Relaxed structures from a DFT study of an N dangling bond (backed by three Ga) near the interface of Si3N4 on GaN(1-100)

They can include metastable forms and reference structures, such as a clean host or a free molecule. Learned potentials proposed many of the starting structures, and made any amorphous part.

A periodic cell (Ga80H17N150Si50, charge -1), relaxed in r2SCAN:
297
Lattice="12.7344 0 0 0 10.3688 0 -0.7444 -0.0573 24.4299" pbc="T T T"
Ga 4.683 2.423 0.452
Ga 10.94 2.441 0.526
Ga 7.784 2.591 0.453
N 4.555 4.468 0.533
N 1.421 9.605 0.619
Ga 1.464 2.528 0.663
N 1.288 4.575 0.703
N 7.689 4.607 0.704
N 10.841 9.69 0.692
N 10.825 4.459 0.755
Ga 1.274 7.686 0.916
Ga 4.551 7.75 0.935
Ga 10.832 7.726 0.935
N 4.735 9.691 0.859
Ga 7.711 7.715 0.967
N 7.767 9.654 0.982
N 9.338 1.951 1.541
Ga 12.537 10.335 1.523
N 3.094 1.931 1.599
N 12.54 1.92 1.554
N 6.252 1.991 1.579
Ga 2.949 5.134 1.583
Ga 3.029 10.339 1.642
Ga 9.354 0.013 1.74
Ga 6.101 5.127 1.692
Ga 9.275 5.137 1.746
Ga 12.439 5.144 1.701
Ga 6.219 0.056 1.801
N 2.911 7.085 1.756
N 6.101 7.064 1.841
N 9.279 7.076 1.88
N 12.411 7.102 1.853
Ga 12.52 2.542 3.435
Ga 3.022 2.561 3.448
Ga 9.338 2.557 3.446
N 2.968 4.514 3.443
N 12.524 9.72 3.421
Ga 6.18 2.572 3.458
N 6.126 4.511 3.513
N 12.489 4.493 3.515
N 2.975 9.7 3.474
N 9.303 4.497 3.551
Ga 2.936 7.737 3.574
Ga 6.127 7.752 3.625
Ga 12.475 7.763 3.625
N 6.166 9.714 3.589
N 9.354 9.715 3.553
Ga 9.309 7.754 3.652
N 1.397 1.933 4.361
N 4.591 1.932 4.407
N 7.761 1.934 4.407
N 10.936 1.927 4.386
Ga 1.369 5.142 4.409
Ga 4.533 5.156 4.437
Ga 1.375 10.349 4.384
Ga 10.961 10.348 4.428
Ga 4.551 10.351 4.448
Ga 10.908 5.144 4.466
Ga 7.714 5.155 4.469
N 1.35 7.1 4.481
N 4.521 7.109 4.495
N 7.71 7.106 4.529
N 10.9 7.1 4.534
Ga 7.762 10.356 4.478
Ga 1.384 2.561 6.233
N 1.373 9.702 6.225
Ga 4.573 2.57 6.266
Ga 7.749 2.566 6.274
Ga 10.936 2.555 6.257
N 1.379 4.513 6.251
N 4.551 4.522 6.271
N 7.722 4.514 6.291
N 10.912 4.505 6.294
Ga 1.362 7.744 6.308
Ga 4.54 7.754 6.325
Ga 7.718 7.751 6.349
N 4.544 9.709 6.269
N 7.752 9.704 6.285
N 10.951 9.699 6.262
Ga 10.904 7.742 6.35
Ga 6.148 -0.011 7.176
N -0.197 1.919 7.181
N 2.966 1.934 7.168
N 6.157 1.941 7.2
N 9.352 1.923 7.178
Ga -0.215 5.136 7.199
Ga 9.312 5.143 7.229
Ga 2.964 5.155 7.208
Ga 6.136 5.157 7.231
N 2.948 7.109 7.219
N 6.124 7.112 7.243
N 9.306 7.096 7.245
N 12.509 7.092 7.218
Ga -0.195 10.334 7.192
Ga 2.95 10.349 7.183
Ga 9.352 10.339 7.182
Ga 2.98 2.581 9.027
Ga 9.348 2.552 9.043
N -0.209 4.486 9.028
N 2.98 4.532 9.044
Ga -0.244 7.726 9.047
N -0.183 9.681 9.021
N 2.959 9.709 9.007
N 6.151 9.722 8.977
N 9.342 9.679 8.984
Ga -0.19 2.534 9.052
Ga 6.164 2.58 9.081
N 6.145 4.53 9.058
N 9.298 4.503 9.057
Ga 9.28 7.728 9.085
Ga 2.954 7.756 9.05
Ga 6.131 7.772 9.082
Ga 4.569 0.041 9.886
Ga 7.75 -0.009 9.894
Ga 10.911 5.094 9.949
N 10.89 7.047 9.937
N 1.35 7.09 9.942
Ga 10.932 10.289 9.91
N 1.415 1.907 9.984
N 7.783 1.945 9.961
N 10.952 1.875 9.96
N 4.535 1.99 9.972
Ga 1.38 5.13 9.963
Ga 4.576 5.166 10.02
Ga 7.709 5.152 10.046
N 4.532 7.121 9.976
N 7.692 7.105 10.035
Ga 1.399 10.322 9.995
N 4.615 9.768 11.647
N 10.904 4.399 11.748
Ga 1.298 7.735 11.749
N 10.947 9.585 11.687
N 7.748 9.681 11.652
Ga 1.473 2.518 11.836
Ga 10.964 2.454 11.824
N 1.407 4.466 11.781
Ga 10.828 7.646 11.763
Ga 4.494 7.822 11.782
Ga 7.734 2.585 11.879
Ga 4.634 2.655 11.898
N 4.604 4.619 11.875
N 7.667 4.558 11.896
Ga 7.636 7.769 11.902
N 1.429 9.69 11.852
Ga 6.221 0.148 12.579
N 6.176 1.989 12.622
N -0.302 6.959 12.63
Ga 9.348 10.151 12.616
N -0.096 1.852 12.744
Ga -0.233 4.957 12.702
N 2.852 7.098 12.704
Ga -0.231 10.249 12.745
Ga 3.153 -0.031 12.766
N 9.39 1.735 12.784
Ga 9.329 4.958 12.779
Ga 2.953 5.161 12.759
N 9.27 6.946 12.767
N 5.997 7.35 12.938
N 3.025 1.925 12.977
Ga 6.128 5.257 13.038
N 3.847 9.166 14.15
H 11.973 9.89 14.135
Si 2.675 7.984 14.225
N 8.991 9.214 14.22
N -0.305 4.042 14.347
Si -0.294 7.416 14.296
Si 5.465 8.548 14.345
N 9.313 3.889 14.367
N 3.17 4.346 14.415
Si 9.284 7.552 14.441
N 6.386 9.944 14.377
Si 9.577 2.193 14.498
Si -0.105 2.379 14.452
Si 2.921 2.655 14.638
N 1.059 8.45 14.614
N 6.026 5 15.001
N 10.887 7.502 14.963
N 11.167 1.784 15.127
Si 7.879 10.046 15.184
N 1.401 2.147 15.395
N 0.293 6.283 15.42
H 11.168 0.858 15.538
Si 4.485 4.412 15.519
N 8.431 6.33 15.497
N 8.592 1.231 15.634
N 2.88 7.148 15.69
N 4.257 2.653 15.82
Si 9.184 4.689 15.846
Si -0.355 4.821 15.845
N 5.581 7.577 15.759
H 10.941 7.268 15.947
Si 6.765 6.305 16.025
Si 1.278 7.443 16.088
H 7.343 3.504 16.398
N 10.782 4.851 16.515
N 7.704 9.049 16.552
Si 4.2 7.112 16.686
H 6.731 8.783 16.676
N 2.232 0.108 16.894
N 8.247 3.568 16.872
N 4.264 5.369 16.987
Si 1.619 1.758 17.131
H 1.593 4.861 17.108
N 0.65 4.506 17.235
Si 8.648 1.892 17.285
Si 4.422 2.239 17.47
N 0.795 8.019 17.567
H 9.912 9.776 17.599
Si 1.04 9.72 17.845
N 6.614 6.258 17.907
N 12.046 9.95 17.939
N 4.783 0.597 18.033
Si 8.535 9.472 17.952
Si 10.864 5.343 18.121
N 3.844 8.095 18.081
Si 3.432 9.839 18.097
N 2.846 2.513 18.15
N 5.619 3.287 18.243
Si 5.372 5.09 18.248
N 7.742 0.673 18.313
N 0.234 2.004 18.27
N 10.098 2.122 18.278
N 10.903 7.038 18.304
Si 12.082 8.214 18.462
Si 11.499 1.052 18.698
Si 0.372 3.704 18.722
H 2.317 6.202 18.866
Si 6.212 0.274 19.025
N 9.333 5.133 18.976
N 8.463 8.083 18.973
N 11.579 4.227 19.245
N 2.087 9.846 19.236
Si 6.861 7.507 19.272
Si 9.963 3.522 19.408
Si 9.536 6.842 19.388
Si 3.415 6.997 19.408
N 6.045 9.005 19.413
N 4.747 5.841 19.708
Si 5.796 2.77 19.906
Si 2.76 2.881 19.864
N 1.569 4.167 19.921
H 7.507 4.353 19.89
N -0.15 8.361 20.076
H 5.321 8.928 20.122
N 11.042 0.453 20.359
N 6.018 1.174 20.511
N 4.314 3.258 20.514
Si 1.481 8.926 20.514
N 6.96 3.84 20.587
N 2.821 7.832 20.815
N 9.453 2.833 20.934
N 2.11 1.811 21.01
H 12.072 3.351 20.952
N 9.974 6.883 21.011
N 6.876 7.215 21.003
Si 4.771 4.796 21.114
H 10.686 6.177 21.216
Si 11.869 9.501 21.164
H 7.02 6.258 21.287
H 2.764 1.134 21.38
N -0.638 2.531 21.549
Si 1.743 4.978 21.467
Si 10.618 1.705 21.552
N 0.69 9.776 21.807
Si 8.025 3.235 21.876
N 3.343 5.208 21.885
Si 0.951 2.319 22.155
Si 5.885 1.01 22.294
N 1.152 6.391 22.359
Si 9.78 7.824 22.387
Si 6.93 8.262 22.438
H 11.556 3.898 22.473
Si 2.616 7.451 22.504
N 10.977 9.055 22.534
N 8.509 9.03 22.64
N 1.206 3.917 22.668
N 5.575 4.845 22.69
N 5.735 9.584 22.669
N 7.118 2.103 22.907
N 8.443 4.605 22.859
N 11.444 4.843 22.863
N 2.683 9.183 23.111
N 10.138 1.319 23.193
N 4.427 1.256 23.304
Si 0.322 5.197 23.431
Si 4.068 5.29 23.436
Si 9.829 10.019 23.385
Si 1.207 10.075 23.384
Si 6.987 5.332 23.527
Si 4.181 9.922 23.534
N 1.009 1.384 23.565
Si 9.946 5.157 23.583
N 9.889 6.821 23.737
N 3.74 6.924 23.683
N 6.889 7.03 23.651
H 0.011 6.803 24.097
H 6.965 9.856 24.426

A periodic cell (Ga80H17N150Si50, net moment 1 μB), relaxed in r2SCAN:
297
Lattice="12.7344 0 0 0 10.3688 0 -0.7444 -0.0573 24.4299" pbc="T T T"
H 7.711 9.911 0
Ga 4.683 2.421 0.455
Ga 10.942 2.441 0.53
Ga 7.786 2.588 0.456
N 4.555 4.466 0.531
N 1.423 9.604 0.617
Ga 1.464 2.527 0.665
N 1.29 4.572 0.7
N 7.689 4.603 0.705
N 10.842 9.689 0.693
N 10.826 4.457 0.755
Ga 1.275 7.686 0.916
Ga 4.552 7.747 0.937
Ga 10.833 7.725 0.938
N 4.735 9.688 0.86
Ga 7.711 7.712 0.972
N 7.768 9.65 0.985
N 9.339 1.947 1.542
Ga 12.539 10.333 1.522
N 3.094 1.927 1.601
N 12.542 1.917 1.556
N 6.253 1.987 1.58
Ga 2.949 5.131 1.582
Ga 3.03 10.336 1.643
Ga 9.355 0.01 1.741
Ga 6.101 5.122 1.692
Ga 9.276 5.133 1.746
Ga 12.441 5.141 1.7
Ga 6.219 0.052 1.801
N 2.91 7.082 1.755
N 6.101 7.059 1.842
N 9.281 7.072 1.882
N 12.413 7.099 1.851
Ga 12.52 2.538 3.435
Ga 3.022 2.555 3.448
Ga 9.339 2.552 3.446
N 2.968 4.509 3.443
N 12.525 9.715 3.422
Ga 6.181 2.566 3.458
N 6.126 4.504 3.513
N 12.49 4.488 3.515
N 2.976 9.694 3.475
N 9.304 4.491 3.551
Ga 2.935 7.731 3.572
Ga 6.127 7.746 3.625
Ga 12.477 7.758 3.623
N 6.166 9.708 3.591
N 9.355 9.71 3.555
Ga 9.31 7.748 3.652
N 1.397 1.927 4.364
N 4.591 1.925 4.408
N 7.761 1.927 4.409
N 10.937 1.921 4.388
Ga 1.369 5.136 4.406
Ga 4.533 5.149 4.434
Ga 1.375 10.344 4.382
Ga 4.551 10.344 4.445
Ga 10.963 10.343 4.425
Ga 7.715 5.148 4.465
Ga 10.909 5.138 4.463
N 1.35 7.094 4.482
N 4.52 7.102 4.495
N 7.711 7.098 4.529
N 10.901 7.093 4.534
Ga 7.762 10.349 4.475
Ga 1.385 2.554 6.23
N 1.373 9.695 6.227
Ga 10.937 2.549 6.254
Ga 4.572 2.562 6.262
Ga 7.75 2.558 6.27
N 1.379 4.506 6.252
N 4.55 4.513 6.27
N 7.723 4.506 6.291
N 10.913 4.498 6.294
Ga 1.362 7.737 6.304
Ga 4.538 7.746 6.319
Ga 7.719 7.742 6.343
Ga 10.906 7.734 6.345
N 4.544 9.7 6.27
N 7.753 9.695 6.286
N 10.953 9.691 6.263
N -0.197 1.913 7.184
N 2.967 1.926 7.171
N 6.157 1.931 7.201
N 9.352 1.915 7.182
Ga -0.214 5.129 7.194
Ga 2.963 5.147 7.203
Ga 6.136 5.147 7.223
Ga 9.313 5.134 7.222
N 2.947 7.101 7.22
N 6.124 7.102 7.24
N 9.306 7.087 7.243
N 12.509 7.085 7.22
Ga -0.194 10.328 7.188
Ga 2.949 10.342 7.177
Ga 6.148 10.348 7.168
Ga 9.354 10.332 7.173
Ga -0.188 2.53 9.046
Ga 9.348 2.544 9.04
Ga 2.981 2.574 9.023
N -0.209 4.481 9.03
N 2.979 4.525 9.045
Ga -0.242 7.721 9.042
Ga 2.951 7.748 9.042
N -0.181 9.675 9.026
N 2.958 9.701 9.007
N 6.151 9.711 8.977
N 9.348 9.669 8.982
Ga 6.162 2.568 9.072
N 6.144 4.517 9.056
N 9.298 4.493 9.058
Ga 9.283 7.719 9.072
Ga 6.127 7.759 9.068
Ga 4.565 0.032 9.873
Ga 7.756 -0.02 9.871
Ga 10.912 5.088 9.942
N 10.889 7.042 9.938
N 1.349 7.086 9.948
Ga 10.935 10.286 9.903
N 1.416 1.905 9.988
N 7.782 1.933 9.967
N 10.953 1.87 9.965
N 4.537 1.98 9.978
Ga 1.38 5.126 9.958
Ga 7.708 5.134 10.032
Ga 4.576 5.152 10.012
N 4.531 7.108 9.971
N 7.692 7.088 10.026
Ga 1.402 10.321 9.989
N 7.756 9.659 11.64
N 4.614 9.752 11.64
Ga 1.298 7.737 11.747
N 10.945 9.585 11.696
Ga 1.476 2.524 11.832
Ga 10.973 2.456 11.818
N 10.906 4.401 11.75
N 1.408 4.473 11.784
Ga 10.826 7.645 11.751
Ga 4.483 7.806 11.762
Ga 4.632 2.642 11.896
Ga 7.725 2.571 11.874
N 7.662 4.542 11.892
N 4.605 4.607 11.875
Ga 7.628 7.74 11.868
N 1.433 9.691 11.855
Ga 6.22 0.132 12.52
N 6.173 1.967 12.642
N -0.317 6.975 12.642
Ga 9.346 10.165 12.579
N -0.093 1.869 12.749
Ga -0.23 4.969 12.703
N 2.851 7.105 12.71
Ga -0.219 10.269 12.739
N 9.392 1.728 12.792
Ga 9.325 4.929 12.767
Ga 2.954 5.16 12.759
N 9.267 6.927 12.772
Ga 3.156 10.334 12.761
N 5.996 7.328 12.925
N 3.027 1.917 12.978
Ga 6.125 5.223 13.034
H 11.987 9.928 14.133
Si 2.682 7.991 14.231
N 3.884 9.159 14.157
N 8.898 9.184 14.202
Si -0.309 7.49 14.285
Si 5.476 8.469 14.31
N 6.471 9.854 14.308
N 9.305 3.881 14.369
N -0.291 4.067 14.352
N 3.171 4.342 14.415
Si 9.248 7.486 14.434
Si 9.59 2.192 14.5
Si -0.094 2.4 14.457
Si 2.922 2.651 14.638
N 1.069 8.474 14.617
N 10.851 7.721 14.945
N 6.028 4.98 14.998
N 11.176 1.802 15.133
Si 7.874 10.076 15.252
N 1.403 2.153 15.396
N 0.192 6.351 15.434
Si 4.483 4.4 15.52
N 8.422 6.318 15.5
H 11.194 0.899 15.59
N 8.619 1.219 15.654
N 2.857 7.128 15.684
N 4.261 2.643 15.816
Si -0.374 4.847 15.846
N 5.582 7.558 15.754
Si 9.179 4.668 15.856
Si 6.75 6.273 16.038
H 10.91 7.693 15.961
Si 1.259 7.455 16.09
H 7.331 3.487 16.412
N 10.767 4.858 16.512
N 7.691 9.072 16.588
Si 4.184 7.103 16.684
H 6.742 8.713 16.671
N 2.231 0.113 16.891
N 8.24 3.554 16.875
N 4.265 5.363 16.982
Si 1.621 1.763 17.134
H 1.595 4.872 17.09
N 0.644 4.536 17.223
Si 8.657 1.895 17.326
Si 4.421 2.239 17.472
N 0.794 8.029 17.57
H 9.902 9.778 17.626
N 6.615 6.247 17.899
Si 1.042 9.729 17.851
N 12.046 9.959 17.939
N 4.787 0.595 18.023
Si 8.527 9.479 17.998
N 2.848 2.52 18.146
Si 10.855 5.362 18.116
N 3.841 8.095 18.068
Si 3.433 9.841 18.094
N 5.621 3.286 18.24
N 7.742 0.684 18.336
N 0.236 2.02 18.264
N 10.108 2.133 18.288
Si 5.368 5.084 18.251
N 10.893 7.058 18.296
Si 12.083 8.22 18.475
Si 11.509 1.061 18.711
Si 0.375 3.724 18.715
H 2.327 6.203 18.859
Si 6.2 0.276 19.037
N 9.329 5.143 18.974
N 8.45 8.077 18.983
N 11.582 4.249 19.234
N 2.092 9.852 19.235
Si 6.846 7.5 19.286
Si 9.973 3.539 19.421
Si 9.535 6.848 19.399
Si 3.417 7.004 19.409
N 6.034 9.003 19.416
N 4.759 5.855 19.705
Si 5.796 2.774 19.91
Si 2.759 2.89 19.864
N 1.571 4.178 19.913
H 7.513 4.351 19.89
N -0.145 8.366 20.081
H 5.332 8.934 20.15
N 11.043 0.454 20.36
N 6.004 1.175 20.514
N 4.314 3.273 20.506
Si 1.487 8.936 20.52
N 6.966 3.838 20.585
N 2.826 7.839 20.813
N 9.461 2.843 20.938
N 2.119 1.817 21.01
H 12.077 3.368 20.965
N 9.985 6.889 21.014
N 6.875 7.214 21.012
Si 4.772 4.805 21.116
H 10.697 6.182 21.221
Si 11.872 9.505 21.171
H 7.016 6.256 21.298
H 2.788 1.164 21.394
N -0.63 2.531 21.536
Si 1.742 4.987 21.465
Si 10.624 1.711 21.555
N 0.694 9.787 21.806
Si 8.028 3.237 21.881
N 3.343 5.219 21.88
Si 0.957 2.324 22.155
Si 5.885 1.011 22.302
N 1.152 6.398 22.355
Si 9.784 7.827 22.393
Si 6.934 8.263 22.448
H 11.556 3.897 22.483
Si 2.619 7.452 22.505
N 10.981 9.058 22.538
N 8.512 9.031 22.641
N 1.207 3.924 22.661
N 5.575 4.847 22.688
N 5.737 9.585 22.671
N 7.12 2.103 22.906
N 8.443 4.608 22.859
N 11.444 4.845 22.861
N 2.684 9.184 23.108
N 10.143 1.322 23.194
N 4.426 1.256 23.305
Si 0.322 5.202 23.431
Si 4.067 5.291 23.436
Si 9.832 10.022 23.388
Si 1.21 10.08 23.386
Si 6.987 5.332 23.531
Si 4.181 9.921 23.536
N 1.014 1.389 23.564
Si 9.947 5.157 23.585
N 9.891 6.82 23.738
N 3.74 6.924 23.684
N 6.891 7.03 23.655
H 0.01 6.797 24.098

A periodic cell (Ga80H17N150Si50, charge +1, net moment 2 μB), relaxed in r2SCAN:
297
Lattice="12.7344 0 0 0 10.3688 0 -0.7444 -0.0573 24.4299" pbc="T T T"
H 7.715 9.915 0
Ga 4.689 2.414 0.472
Ga 10.939 2.45 0.548
Ga 7.786 2.589 0.464
N 4.549 4.461 0.544
N 1.419 9.603 0.609
Ga 1.464 2.522 0.688
N 10.827 4.464 0.748
N 1.293 4.568 0.679
N 7.686 4.605 0.703
N 10.841 9.694 0.694
Ga 1.27 7.69 0.929
Ga 4.559 7.742 0.926
Ga 10.827 7.73 0.945
N 4.739 9.685 0.856
Ga 7.711 7.715 0.974
N 7.77 9.652 0.984
N 9.339 1.95 1.544
Ga 12.533 10.333 1.533
N 3.095 1.923 1.607
N 12.543 1.918 1.557
N 6.255 1.984 1.583
Ga 2.947 5.129 1.592
Ga 9.353 0.013 1.749
Ga 6.105 5.121 1.705
Ga 12.44 5.139 1.704
N 2.91 7.082 1.739
Ga 3.037 10.334 1.654
Ga 6.224 0.048 1.809
Ga 9.273 5.135 1.752
N 6.098 7.058 1.836
N 12.414 7.099 1.847
N 9.278 7.073 1.882
Ga 12.521 2.536 3.447
N 2.965 4.507 3.442
N 12.526 9.713 3.42
Ga 3.023 2.553 3.46
Ga 6.181 2.564 3.467
Ga 9.338 2.552 3.456
N 6.126 4.502 3.517
N 12.491 4.487 3.511
N 2.976 9.689 3.474
N 9.304 4.49 3.551
Ga 2.937 7.728 3.572
Ga 6.125 7.744 3.627
Ga 12.476 7.756 3.628
N 6.166 9.705 3.591
N 9.355 9.709 3.556
Ga 9.308 7.748 3.657
N 1.398 1.925 4.365
N 4.591 1.922 4.41
N 7.761 1.924 4.41
N 10.938 1.92 4.388
Ga 1.369 5.135 4.413
Ga 4.533 5.147 4.439
Ga 1.375 10.341 4.388
Ga 10.961 10.341 4.431
Ga 7.715 5.147 4.472
Ga 10.909 5.137 4.467
N 1.351 7.092 4.477
N 4.519 7.099 4.49
N 7.709 7.096 4.527
N 10.902 7.092 4.531
Ga 4.553 10.342 4.451
Ga 7.762 10.347 4.481
Ga 1.385 2.552 6.237
N 1.373 9.693 6.226
Ga 10.937 2.547 6.26
Ga 4.573 2.559 6.268
Ga 7.749 2.556 6.276
N 1.378 4.504 6.252
N 4.549 4.511 6.271
N 7.722 4.503 6.292
N 10.913 4.496 6.293
Ga 1.362 7.735 6.306
Ga 4.537 7.743 6.321
Ga 7.718 7.74 6.346
Ga 10.906 7.732 6.348
N 4.543 9.697 6.27
N 7.752 9.693 6.287
N 10.953 9.689 6.262
N -0.197 1.91 7.184
N 2.967 1.923 7.172
N 6.157 1.928 7.202
N 9.352 1.913 7.182
Ga -0.215 5.128 7.197
Ga 2.963 5.145 7.206
Ga 6.135 5.145 7.226
Ga 9.312 5.132 7.225
N 2.946 7.098 7.218
N 6.123 7.1 7.239
N 9.306 7.084 7.241
N 12.509 7.083 7.218
Ga -0.194 10.326 7.191
Ga 2.949 10.339 7.18
Ga 6.148 10.346 7.172
Ga 9.354 10.33 7.176
Ga -0.189 2.529 9.048
Ga 9.348 2.542 9.042
Ga 2.981 2.572 9.025
N -0.21 4.48 9.03
N 2.979 4.522 9.046
Ga -0.242 7.719 9.043
Ga 2.95 7.746 9.043
N -0.181 9.673 9.026
N 2.958 9.698 9.007
N 6.15 9.709 8.978
N 9.347 9.667 8.983
Ga 6.162 2.567 9.074
N 6.143 4.515 9.057
N 9.298 4.491 9.058
Ga 9.282 7.717 9.072
Ga 6.126 7.757 9.069
Ga 4.565 0.029 9.874
Ga 7.755 -0.022 9.871
Ga 10.911 5.087 9.941
N 10.888 7.041 9.938
N 1.348 7.085 9.947
Ga 10.935 10.285 9.902
N 1.416 1.903 9.987
N 7.781 1.931 9.968
N 10.952 1.868 9.964
N 4.537 1.977 9.979
Ga 1.38 5.125 9.958
Ga 7.707 5.133 10.033
Ga 4.575 5.151 10.013
N 4.53 7.106 9.972
N 7.691 7.087 10.027
Ga 1.402 10.32 9.989
N 7.754 9.658 11.641
N 4.614 9.75 11.642
N 10.906 4.402 11.75
Ga 10.825 7.646 11.75
Ga 1.298 7.737 11.745
N 10.944 9.585 11.695
Ga 1.475 2.525 11.828
Ga 10.972 2.457 11.814
N 1.408 4.474 11.784
Ga 4.482 7.804 11.763
Ga 4.634 2.641 11.894
Ga 7.724 2.571 11.873
N 7.661 4.541 11.894
N 4.604 4.607 11.878
Ga 7.627 7.74 11.868
N 1.434 9.69 11.855
Ga 6.219 0.132 12.52
N 6.173 1.967 12.645
N -0.318 6.979 12.644
Ga 9.345 10.166 12.575
N -0.094 1.869 12.746
Ga -0.231 4.973 12.697
N 2.849 7.106 12.713
Ga -0.22 10.269 12.734
N 9.392 1.73 12.791
Ga 9.325 4.93 12.764
Ga 2.954 5.161 12.758
N 9.265 6.927 12.775
Ga 3.156 10.333 12.761
N 5.995 7.327 12.93
N 3.028 1.917 12.975
Ga 6.125 5.223 13.033
H 11.989 9.926 14.13
Si 2.682 7.993 14.232
N 3.884 9.16 14.163
N 8.897 9.187 14.201
N -0.29 4.068 14.347
Si -0.313 7.501 14.285
Si 5.475 8.47 14.311
N 6.469 9.854 14.31
Si -0.096 2.401 14.449
N 9.305 3.885 14.371
N 3.17 4.345 14.417
Si 9.245 7.489 14.434
Si 9.591 2.196 14.495
Si 2.926 2.651 14.627
N 1.069 8.479 14.624
N 10.847 7.728 14.948
N 6.028 4.982 15.005
N 11.177 1.805 15.134
Si 7.873 10.08 15.248
N 1.406 2.15 15.388
N 0.183 6.361 15.437
Si 4.483 4.401 15.52
N 8.421 6.321 15.511
H 11.194 0.886 15.559
N 8.619 1.222 15.653
N 2.855 7.128 15.689
N 4.267 2.642 15.809
Si -0.378 4.853 15.833
N 5.583 7.561 15.763
Si 9.178 4.672 15.855
Si 6.747 6.272 16.04
H 10.907 7.695 15.963
Si 1.257 7.457 16.089
H 7.331 3.495 16.42
N 10.768 4.856 16.514
N 7.693 9.076 16.588
Si 4.184 7.103 16.684
H 6.748 8.707 16.664
N 2.237 0.108 16.894
N 8.24 3.559 16.881
N 4.263 5.363 16.989
Si 1.629 1.759 17.111
H 1.602 4.869 17.061
N 0.65 4.54 17.203
Si 8.655 1.898 17.316
Si 4.431 2.237 17.46
N 0.8 8.029 17.579
H 9.909 9.784 17.631
N 6.605 6.251 17.923
Si 1.048 9.727 17.852
N 12.052 9.96 17.949
N 4.792 0.597 18.026
Si 8.532 9.483 17.991
N 2.851 2.518 18.13
Si 10.86 5.363 18.114
N 3.844 8.093 18.075
Si 3.442 9.84 18.094
N 5.624 3.287 18.237
N 7.748 0.689 18.336
N 0.244 2.021 18.25
N 10.108 2.133 18.289
Si 5.359 5.086 18.262
N 10.902 7.056 18.305
Si 12.088 8.221 18.477
Si 11.514 1.075 18.687
Si 0.377 3.726 18.678
H 2.306 6.216 18.858
Si 6.208 0.275 19.033
N 9.338 5.144 18.979
N 8.46 8.083 18.984
N 11.591 4.241 19.232
N 2.101 9.854 19.241
Si 6.858 7.508 19.283
Si 9.974 3.542 19.415
Si 9.54 6.85 19.4
Si 3.412 7.001 19.405
N 6.039 9.006 19.414
N 4.72 5.832 19.729
Si 2.77 2.89 19.832
Si 5.814 2.765 19.898
N 1.574 4.175 19.886
H 7.507 4.368 19.897
N -0.145 8.373 20.09
H 5.346 8.938 20.155
N 11.077 0.495 20.373
N 6.021 1.173 20.514
N 4.321 3.248 20.487
Si 1.489 8.94 20.517
N 6.966 3.838 20.585
N 2.815 7.819 20.82
N 9.474 2.86 20.949
H -0.593 3.272 20.853
N 2.155 1.821 21.008
N 9.98 6.894 21.016
N 6.868 7.218 21.008
Si 4.76 4.771 21.125
H 10.68 6.178 21.233
Si 11.88 9.514 21.179
H 7.003 6.261 21.297
H 2.849 1.193 21.396
Si 1.712 4.997 21.418
N -0.591 2.498 21.513
Si 10.608 1.72 21.575
N 0.702 9.799 21.812
Si 8.024 3.245 21.884
N 3.302 5.066 21.925
Si 0.99 2.282 22.149
Si 5.892 1.015 22.299
H 11.526 3.967 22.394
N 1.183 6.387 22.366
Si 9.777 7.834 22.392
Si 6.931 8.268 22.444
Si 2.616 7.499 22.519
N 10.977 9.067 22.533
N 1.093 3.927 22.587
N 8.51 9.041 22.639
N 5.562 4.852 22.69
N 5.738 9.59 22.669
N 11.418 4.876 22.833
N 7.124 2.108 22.907
N 8.432 4.62 22.856
N 2.691 9.197 23.109
N 10.154 1.33 23.203
N 4.428 1.266 23.3
Si 0.285 5.234 23.444
Si 9.83 10.027 23.395
Si 1.215 10.084 23.398
Si 4.056 5.268 23.454
Si 6.978 5.338 23.533
Si 4.195 9.934 23.541
N 1.046 1.399 23.574
Si 9.927 5.17 23.586
N 9.886 6.833 23.741
N 3.729 6.909 23.661
N 6.883 7.035 23.653
H -0.033 6.768 24.106
